First-principles data

Zr₃Be₄Si₂ (P-3m1) by r²SCAN => K_0 137 GPa
calcium orthovanadate (2 0 -1) (C2/m) by r²SCAN => surface energy per unit area 0.7 J m-2
NdCuGe (P6₃/mmc) by r²SCAN => shear modulus 49 GPa, modulus of elasticity 124 GPa
Ta₂PtSe₇ (C2/m) by r2SCAN+rVV10 => energy cost of exfoliation per unit area (ΔE_exf) 22.4 meV/Å², exfoliation energy excluding the vdW contribution 4.4 meV/Å²
AgHg₂BS₄ (Pmn2₁) by r²SCAN => shear modulus 22 GPa, modulus of elasticity 58 GPa
Ti₇Al₁₃ (1 1 3) (P4/mmm) by r²SCAN => work function Φ 4.2 eV
Y3Ga3Ti2O12 (Ia-3d), neutral Ga vacancy by r²SCAN => ΔM_tot per vacancy -0.23 μ_B
TiV₂Tc₂Co (Pmma) by r²SCAN (remark: the magnetic order is undecided) => maximum local moment m_max 1.45 μ_B, net magnetization 0.00 T, Fermi-level spin polarization magnitude 0.00 %, ferromagnetic stabilization energy relative to the lowest competing magnetic order -4 meV per magnetic atom